DFT results

isolated F⁰–K⁰ atom pair, lowest-lying state found, central collision (b = 0), energy in the centre-of-mass frame | scalar-relativistic CCSD(T) (remark: not checked against measurements) | distance of closest approach (at 1000 eV) 0.3661 Å | distance of closest approach (at 3000 eV) 0.2243 Å
a-InZnO (In:Zn = 1:5), H atom (of a hydroxyl; nearest O at 1.021 and 1.52 Å; its O has Zn at 2.00 Å (which has 3 O), Zn at 2.01 Å (4 O), Zn at 2.02 Å (4 O)) at interstitial H (charge -1; as a hydroxyl; nearest metals Zn at 2.4 Å, Zn at 2.5 Å, Zn at 2.5 Å, Zn at 2.6 Å and Zn at 2.7 Å) | LAK on r²SCAN geometries (remark: such values missed their lab check, which had only other elements; a learned potential made the glass; metals trap two of the electrons, and in HSE06 such forms are almost never as stable as charge +1; includes a lasting rearrangement of the glass) | quadrupole coupling C_Q of ²H 0.140 MHz | field-gradient asymmetry η 0.11
freestanding HfO2 membrane with (001) faces and 12 cation layers, derived from the polar oIII polymorph (Pca2_1), polar c axis, OH⁻ groups added to the positive face and H⁺ ions to the negative face, 1 of each per 26 Å² surface cell | r²SCAN on r²SCAN+rVV10 geometries (remark: not checked against measurements; rough, as the bare film leaves this phase) | energy change from the bare film (per pair of charges put on the faces, taking up H2O, negative if favorable) -1.174 eV
Co(0001) (clean surface), ordered monolayer of the phosphonic acid C11H25O3P (R-PO(OH)2 → RPO3H* + ½ H2, R = undecyl), 3.81 molecules/nm², 1 per cell | r²SCAN+rVV10 on rev-vdW-DF2 geometries (remark: not checked against measurements) | reaction energy per molecule (from the uncoated surface and the gas, negative if favourable) -2.72 eV | work function of the uncoated surface 5.12 eV
O-vacancy defect near the interface of an amorphous HfO2 film on amorphous InGaZnO4, 1.0 Å into the amorphous InGaZnO4 from interface 1, total charge +1, reaction: H in the O vacancy → the vacancy + H on a nearby anion | HSE (remark: one path at one site in one model; may include a change elsewhere in the stack; the products have a lower arrangement; not checked against measurements) | reverse barrier 0.96 eV | reaction energy (final less initial state) -0.33 eV
(O2)_i in low-density a-InGaZnO4 (ρ = 5.53 g cm⁻³), next to a void, where at charge 0 it settles as molecular O2 in the triplet state, both O atoms lacking bonds to metal cations | r²SCAN (remark: a learned potential made the glass; not checked against measurements, and a related check on crystals missed; one site in one model; includes a lasting rearrangement of the glass) | transition level below conduction band (0/-1) 0.28 eV | transition level below conduction band (-1/-2) 0.58 eV
hydroxylated α-Al2O3(0001), with 15.3 bridging OH per nm², band of the bend of OH bonded to two Al (the highest in wavenumber of 4 such; one mode per cell) at the reacting site after the step O-H* + O-MoF5* → (O)2MoF4* + HF (earlier: MoF6 binds at O-H and loses F as HF), 1.4 nm² cell | rev-vdW-DF2 (remark: such values missed their lab check in r2SCAN+rVV10; the product may have lower forms) | harmonic wavenumber 1045 cm-1
TiN(001)/a-ZrO2/TiN(001) stack with 5.2 × 10¹⁴ cm⁻² of additional O, interface #2 | r²SCAN (remark: one small model of the interface; the same calculation in HSE06 failed its lab check on electron barriers) | hole barrier from the Fermi level to the oxide's VBM 2.38 eV
amorphous In-Ga-Zn oxide (In:Ga:Zn = 2:2:1), O atom (bonded to 3 In and 1 Zn at 1.97 to 2.30 Å), defect-free, quenched sample 7 | r²SCAN with semicore states (remark: such values missed their lab check; a learned potential made the glass) | quadrupole coupling C_Q of ¹⁷O -2.70 MHz
2H-MoS2 (space group P63/mmc), vacancy of Mo, net spin 0 μB at charge 0 and 1 μB at charge -1 | HSE (remark: the spin is unsure; may be a broken-symmetry spin state; such energies were too low in their lab check) | vertical emission energy if radiative (electron capture at charge 0) 1.15 eV | vertical photoionization energy (electron release from charge -1) 1.20 eV | vertical emission energy if radiative (hole capture at charge -1) 0.13 eV | vertical photoionization energy (hole release from charge 0) 0.19 eV
(CH3)3CN/Mo3Si(110) adlayer system with Si termination, lateral cell area: 1.35 nm² | rev-vdW-DF2 (remark: the surface itself rearranges; a forced packing, past saturation; may be far too high, as forms that rebuild the surface were set aside) | work function (5.9 per nm²) 3.16 eV | mean Bader charge per adsorbate (5.9 per nm²) -0.93 e
bare (110) face of tungsten, full inhibitor layer of aniline (bound by aniline → C6H6N* + ½ H2), inhibitor coverage 2.0 nm⁻² (molecules), 1.48 nm² cell | r²SCAN+rVV10 (remark: the full layer's count is a toss-up) | diameter of the widest opening once the most weakly held molecule is removed 6.2 Å | fraction of the surface covered by the molecules' van der Waals spheres 0.75 | diameter of the widest opening 3.5 Å | mean height of the molecules' top atoms above the surface 2.9 Å
bulk ruthenium (space group P63/mmc), etch reaction Ru(s) + 2 Hacac(g) → Ru(acac)2(g) + H2(g) | r²SCAN+rVV10 | overall reaction energy per atom removed 2.29 eV
the fcc Ir(111) / 15 atomic planes of Ta-terminated rock-salt TaN(111) / fcc Ir(111) junction, listed from the bottom up, matched at 4:3:4 surface cells, strained by up to 0.7%, each crystal's close-packed rows turned from the last one's by 30° then 30°, the two leads aligned | r²SCAN (remark: an idealized interface; a lower structure may exist) | interlayer spacing (between the lower Ir and the TaN) 2.22 Å | shortest Ir-N distance (between the lower Ir and the TaN) 3.57 Å | shortest Ir-Ta distance (between the lower Ir and the TaN) 2.47 Å
NiCl2(10-14) with one added NiCl2 unit, reaction Ni(TMEDA)* + 2 Cl* → NiCl2(TMEDA)(g) (TMEDA = tetramethylethylenediamine) at the added Ni atom (originally bonded to 4 Cl), 1.44 nm² cell | ωB97M-V//r²SCAN+rVV10 (remark: not checked against measurements) | desorption energy of the etch product 1.57 eV
β-Si3N4(0001) with 6.0 NH2 and 6.0 NH per nm², band of the symmetric N-H stretch of hydrogen-bonded NH2 bonded to Hf and Si (one mode per cell) at the reacting site after the step N-H* + Hf(OMe)4 → N-Hf(OMe)3* + MeOH, 1.5 nm² cell | rev-vdW-DF2 (remark: not checked against measurements; the product may have lower forms) | infrared intensity (per cell, field normal to the surface) 11 km/mol